First-principles data

ωB97M-V/SMD//B3LYP-D4 run on the aqueous cleavage of the Si-N bond of Si(NH2)2-NH in the ring Si(NH2)2NH(SiH2NH)3 (a cluster model of silicon nitride) by water (helped by H3PO4), 3 further explicit waters, etchant at 1 mol/L, associative path (remark: this method missed its lab check) finished: Eel(INT3, adduct) − Eel(separated reactants) = -116.1 kJ mol⁻¹, ΔE_elec of hydrogen-transfer TS4 relative to infinitely separated reactants = -106.7 kJ mol⁻¹, electronic energy ΔE of the fourth reaction intermediate (adduct) referenced to infinitely separated reactants = -114.1 kJ mol⁻¹, TS5 electronic energy for the Si–O scission step referenced to the reactants at infinite separation = -84.4 kJ mol⁻¹, electronic energy of adduct intermediate I5 measured from the separated-reactant limit = -150.7 kJ mol⁻¹, electronic energy of the sixth transition state relative to the separated reactants (H transfer) = -107.5 kJ/mol
ωB97M-V/SMD//B3LYP-D4 run on Si-O bond breaking by H2F3⁻(aq) in SiO2 modeled as a Si(OH)F2-OSi(OH)3 cluster, microsolvated by 3 extra waters, 1 mol/L etchant, associative route (remark: this method missed its lab check) finished: Eel(INT3, adduct) − Eel(separated reactants) = -124.9 kJ mol⁻¹, ΔE_elec of hydrogen-transfer TS4 relative to infinitely separated reactants = -112.4 kJ mol⁻¹, electronic energy ΔE of the fourth reaction intermediate (adduct) referenced to infinitely separated reactants = -115.3 kJ mol⁻¹, electronic energy of the fifth transition state relative to the separated reactants (Si-O breaks and H transfer) = -95.6 kJ/mol, ΔE_elec of the product complex vs. separated reactants = -103.4 kJ mol⁻¹
ωB97M-V/SMD//B3LYP-D4 run on H3PO4-driven Si-O bond rupture in SiF-O at a corner of the triangular prism Si6O9, along the edge between its two triangles, with H on the other corners, in water (cluster model of SiO2), microsolvated by 3 extra waters, 1 mol/L etchant, associative route (remark: this method missed its lab check) finished: Eel(INT3, adduct) − Eel(separated reactants) = -14.1 kJ mol⁻¹, ΔE_elec of the product complex vs. separated reactants = -33.0 kJ mol⁻¹
ωB97M-V/SMD//B3LYP-D4 run on aqueous Si-O scission with H3PO4 as the etching species (SiF3-OSiH3 cluster for SiO2), 1 extra explicit H2O, 1 M etchant, associative mechanism (remark: this method missed its lab check) finished: Eel(INT3, adduct) − Eel(separated reactants) = -37.2 kJ mol⁻¹, ΔE_elec of hydrogen-transfer TS4 relative to infinitely separated reactants = -19.3 kJ mol⁻¹, electronic energy ΔE of the fourth reaction intermediate (adduct) referenced to infinitely separated reactants = -23.0 kJ mol⁻¹, TS5 electronic energy for the Si–O scission step referenced to the reactants at infinite separation = -11.7 kJ mol⁻¹, ΔE_elec of the product complex vs. separated reactants = -19.7 kJ mol⁻¹